Simulation summary

Within MACE-MPA-0+D3(BJ) (machine-learned potential), Bi$_{2}$Zn$_{3}$MgSb$_{2}$N$_{8}$ (No. 1) (remark: doubtful: it relaxed to a cell whose proportions differ from the given one's by over 8%) is found to have a transverse speed of sound in a polycrystal of 2.278 km/s and an elastic Debye temperature of 311.7 K.
W substituting for Sc (8-fold site) in Sc3Pd4Ag (R-3m) (1 in 12) was studied in GGA-PBEsol, where its density of states within about 0.4 eV of the Fermi level equals 0.636 states/eV per atom.